{"compound": "monoclinic HfO2", "space_group": "P21/c", "system": "Mg on Hf's site next to interstitial H, charge -1, C1 symmetry, atom: the defect's H, with 1 O, 1 Mg and 1 Hf as neighbours", "method": "DFT-r2SCAN", "ωE (stiffest axis, all other atoms clamped) [1/cm]": 3074, "Einstein-oscillator wavenumber ν̃_E for one atom vibrating along its second-stiffest axis in an otherwise rigid lattice [1/cm]": 1158, "Einstein wavenumber along the softest principal axis (all other atoms fixed) [1/cm]": 753}
{"compound": "diamond cubic Si", "space_group": "Fd-3m", "system": "Al on Si's site next to interstitial Cu, charge 0, C3v symmetry, atom: the defect's Al, with 4 Si and 1 Cu as neighbours", "method": "HSE06 at r2SCAN's lattice", "highest single-atom vibrational wavenumber in a 64-site cell with one k-point and all other atoms frozen [1/cm]": 442}
{"compound": "beta-Si3N4", "space_group": "P63/m, No. 176", "system": "antisite Si on the N sublattice complexed with a N monovacancy, charge +1, C1 symmetry, atom: the defect's Si, with 1 N and 3 Si as neighbours", "method": "PBEsol at r2SCAN's lattice", "ωE (stiffest axis, all other atoms clamped) [1/cm]": 516}
{"compound": "Si2N2O", "space_group": "Cmc21", "system": "F on O's site next to interstitial H, charge -2, C1 symmetry, atom: the defect's H, with 1 Si as neighbours", "method": "DFT-r2SCAN", "remark": "the structure may be metastable in r2SCAN", "ωE (stiffest axis, all other atoms clamped) [1/cm]": 1769, "Einstein-oscillator wavenumber ν̃_E for one atom vibrating along its second-stiffest axis in an otherwise rigid lattice [1/cm]": 1106, "Einstein wavenumber along the softest principal axis (all other atoms fixed) [1/cm]": 955}
{"compound": "monoclinic ZrO2", "space_group": "P21/c", "system": "C on O's site next to Ti on Zr's site, charge -2, at a 4-fold site of O, C1 symmetry, atom: the defect's C, with 1 Ti, 3 Zr and 3 O as neighbours", "method": "DFT-r2SCAN", "remark": "the structure may be metastable in r2SCAN", "ωE (stiffest axis, all other atoms clamped) [1/cm]": 801, "Einstein-oscillator wavenumber ν̃_E for one atom vibrating along its second-stiffest axis in an otherwise rigid lattice [1/cm]": 622, "Einstein wavenumber along the softest principal axis (all other atoms fixed) [1/cm]": 600}
{"compound": "4H-SiC", "system": "N interstitial, 4H polytype, charge +1, C1 but nearly Cs symmetry, atom: the defect's N, with 1 C and 2 Si as neighbours", "method": "DFT-r2SCAN", "ωE (stiffest axis, all other atoms clamped) [1/cm]": 1055, "Einstein-oscillator wavenumber ν̃_E for one atom vibrating along its second-stiffest axis in an otherwise rigid lattice [1/cm]": 767, "Einstein wavenumber along the softest principal axis (all other atoms fixed) [1/cm]": 303}
{"compound": "quartz (SiO2)", "space_group": "P3221, No. 154", "system": "C incorporated on the Si sublattice complexed with the Cu interstitial, charge +2, C1 symmetry, atom: the defect's C, with 3 O as neighbours", "method": "DFT-r2SCAN", "ωE (stiffest axis, all other atoms clamped) [1/cm]": 1318, "Einstein-oscillator wavenumber ν̃_E for one atom vibrating along its second-stiffest axis in an otherwise rigid lattice [1/cm]": 1241, "Einstein wavenumber along the softest principal axis (all other atoms fixed) [1/cm]": 653}
{"compound": "alpha-Al2O3", "space_group": "R-3c", "system": "F on O's site next to N on O's site, charge 0, C1 symmetry, atom: the defect's F, with 4 Al as neighbours", "method": "DFT-r2SCAN", "ωE (stiffest axis, all other atoms clamped) [1/cm]": 444, "Einstein-oscillator wavenumber ν̃_E for one atom vibrating along its second-stiffest axis in an otherwise rigid lattice [1/cm]": 364, "Einstein wavenumber along the softest principal axis (all other atoms fixed) [1/cm]": 290}
{"compound": "molybdenite (MoS2)", "space_group": "P63/mmc, No. 194", "system": "Nb incorporated on the Mo sublattice complexed with the H interstitial, 2H polytype, at the measured lattice, charge 0, Cs symmetry, atom: the defect's H, with 1 S as neighbours", "method": "DFT-r2SCAN", "remark": "the structure may be metastable in r2SCAN", "ωE (stiffest axis, all other atoms clamped) [1/cm]": 2454, "Einstein-oscillator wavenumber ν̃_E for one atom vibrating along its second-stiffest axis in an otherwise rigid lattice [1/cm]": 502, "Einstein wavenumber along the softest principal axis (all other atoms fixed) [1/cm]": 436}
{"compound": "monoclinic Ga2O3", "system": "C incorporated on the O sublattice, charge -1, at a 3-fold site of O, Cs symmetry, atom: the defect's C, with 3 Ga as neighbours", "method": "DFT-r2SCAN", "ωE (stiffest axis, all other atoms clamped) [1/cm]": 862, "Einstein-oscillator wavenumber ν̃_E for one atom vibrating along its second-stiffest axis in an otherwise rigid lattice [1/cm]": 816, "Einstein wavenumber along the softest principal axis (all other atoms fixed) [1/cm]": 346}
{"compound": "zinc-blende GaAs", "space_group": "F-43m", "system": "interstitial H next to interstitial H, charge 0, Cs but nearly D2d symmetry, atom: the other of the defect's two H, with 1 H as neighbours", "method": "DFT-r2SCAN", "ωE (stiffest axis, all other atoms clamped) [1/cm]": 2950, "Einstein-oscillator wavenumber ν̃_E for one atom vibrating along its second-stiffest axis in an otherwise rigid lattice [1/cm]": 632, "Einstein wavenumber along the softest principal axis (all other atoms fixed) [1/cm]": 377}